First-principles data

With PBEsol, we obtain for Cu4MgZnGe2O8 in P2/m a K0 of 153 GPa. Calculations on Bi2O(SeO3)2 in P4_2/ncm with r2SCAN+rVV10 yield a K0 of 95 GPa. Calculations on Sc4GaGe3O4 in P-42m with r2SCAN yield a K0 of 105 GPa. With r2SCAN, we obtain for Sc2Mo7Ni in P4/mmm a K0 of 191 GPa. With r2SCAN, we obtain for LaRh3B2 in P6/mmm a K0 of 210 GPa. With r2SCAN, we obtain for MgIrB in P6222 a K0 of 193 GPa. Calculations on YB12 in Fm-3m with r2SCAN yield a K0 of 223 GPa. Calculations on cooperite (PtS) with r2SCAN yield a K0 of 144 GPa.